Simulation summary

ZnO (space group P63mc), wurtzite structure, in compression along [2-1-10], other stresses relaxed by DFT-r2SCAN (remark: past the first instability in r2SCAN) → volume change (at 26% compressive strain) -15.2 %, volume change (at 28% compressive strain) -16.8 %, volume change (at 30% compressive strain) -18.4 %
cubic Al2 Pt1 (space group Fm-3m), fluorite-type structure, uniaxial strain normal to (100), lateral lattice fixed by DFT-r2SCAN → volume change (at 1.2% tensile strain) 1.2 %, volume change (at 3% tensile strain) 3.0 %, volume change (at 6% tensile strain) 6.0 %, volume change (at 9% tensile strain) 9.0 %, volume change (at 12% tensile strain) 12.0 %, volume change (at 15% tensile strain) 15.0 %
Sn (space group I41/amd), white-tin-type structure, in shear on (110) along [001], other stresses relaxed by DFT-r2SCAN (remark: past the first instability in r2SCAN) → volume change (at 10.5% shear strain) 0.5 %, volume change (at 12.2% shear strain) 0.6 %, volume change (at 14% shear strain) 0.8 %, volume change (at 17.5% shear strain) 1.2 %
Ge (space group Fd-3m), ordered alloy with C substituting for 1 of 16 Ge atoms, neutral Ge15C supercell, space group F-43m, (111)[11-2] shear, all other stress components relaxed by DFT-r2SCAN → volume change (at 21% shear strain) -0.9 %, volume change (at 24.5% shear strain) -1.4 %, volume change (at 28% shear strain) -2.0 %, volume change (at 31.5% shear strain) -2.6 %, volume change (at 35% shear strain) -3.3 %
cubic Cd1 Te1 (space group F-43m), under uniaxial strain perpendicular to (100), in-plane lattice parameters fixed by DFT-r2SCAN → volume change (at 18% tensile strain) 18.0 %, volume change (at 21% tensile strain) 21.0 %, volume change (at 24% tensile strain) 24.0 %
cubic K1 O3 Ta1 (space group Pm-3m), Pm-3m perovskite, shear plane (110), shear direction [1-10], all other stresses zero by DFT-r2SCAN (remark: past the first instability in r2SCAN) → volume change (at 1.4% shear strain) 0.0 %, volume change (at 3.5% shear strain) 0.2 %, volume change (at 7% shear strain) 0.7 %, volume change (at 10.5% shear strain) 1.5 %, volume change (at 14% shear strain) 2.6 %, volume change (at 17.5% shear strain) 4.0 %
cubic Cl1 Na1 (space group Fm-3m), [111] tensile deformation with full transverse and shear relaxation by DFT-r2SCAN (remark: past the first instability in r2SCAN) → volume change (at 52.5% tensile strain) 53.8 %, volume change (at 55% tensile strain) 58.4 %, volume change (at 57.5% tensile strain) 63.4 %, volume change (at 60% tensile strain) 68.7 %
Mo (space group Im-3m), ordered alloy with Zn substituting for 1 of 16 Mo atoms, uncharged Mo15Zn ordered cell, symmetry Pm-3m, pulled along [100] under uniaxial stress by DFT-r2SCAN → volume change (at 15% tensile strain) 4.7 %